Simulation summary

## LiNbS3 (R-3), -0.75% uniaxial strain along [1-100]
HSE06@PBE results
theoretical band-gap energy: 1.80 eV

## 2H-SnS2 (P-3m1)
GW (G0W0 from PBE) results
theoretical band-gap energy: 2.12 eV
experimental value: band gap = 2.1 eV (berndtite)

## B2 nickel monoaluminide (#221), (111) biaxial strain, ε = +0.8%
PBEsol results
theoretical band-gap energy: 0.00 eV
experimental value: unstrained NiAl (CsCl structure, Pm-3m): band gap = 0 eV (metallic, no gap)

## Ge1 O4 Si1 (#65), +1% strain applied along the [100] axis
GW (G0W0 from PBE) results
theoretical band-gap energy: 5.47 eV